Computed values

| Compound | Symmetry | System | Method | Median free path ℓ of the phonons that carry heat [nm] | Median vg (heat carriers) [km/s] | Median relaxation time of heat-carrying phonons [ps] |
|---|---|---|---|---|---|---|
| α-wolfram | - | at a temperature of 300 K | r²SCAN | 190 | 2.3 | 58 |
| full-Heusler Fe2TiGe | Fm-3m | at a temperature of 300 K | r²SCAN | 41 | 3.0 | 15 |
| NaI | Fm-3m | at 300 K | r²SCAN+rVV10 | 19 | 1.4 | 14 |
| orthorhombic ordered Mg0.75Zn0.25O | Cmmm | at a temperature of 600 K | r²SCAN | 15 | 4.7 | 2.8 |
| beta-ytterbium pyrosilicate | - | at a temperature of 600 K | r²SCAN | 22 | 3.0 | 5.7 |
| MoSBr | F-43m | at 300 K | r²SCAN | 54 | 2.4 | 20 |
| orthorhombic Gd2HfO5 | Cmcm | at a temperature of 300 K | r²SCAN | 51 | 2.6 | 17 |
| monoclinic YIn3S6 | P21/m | at a temperature of 600 K | r²SCAN | 9.0 | 2.2 | 4.0 |
| tetragonal CdBeSe2 | I-42d | at a temperature of 300 K | r²SCAN | 160 | 2.2 | 72 |
| monoclinic K3Y2ScS6 | C2/m | at a temperature of 300 K | r²SCAN+rVV10 | 27 | 2.9 | 8.7 |
| magnesium scandium selenide spinel | - | at a temperature of 300 K | r²SCAN | 110 | 2.3 | 35 |
| Co2FeGeO6 | R3 | at 600 K | r²SCAN+U | 30 | 3.9 | 6.0 |
| CuVF6 | P-1 | at 300 K | r²SCAN | 12 | 2.7 | 4.1 |
| trigonal ZrGe2O6 | P-31m | at a temperature of 600 K | r²SCAN | 19 | 4.1 | 4.3 |
| monoclinic MgSiAsP | Cc | at a temperature of 300 K | r²SCAN | 210 | 3.4 | 51 |
| monoclinic Mn2VSbO6 | P21/c | at a temperature of 600 K | r²SCAN+U | 14 | 3.4 | 3.5 |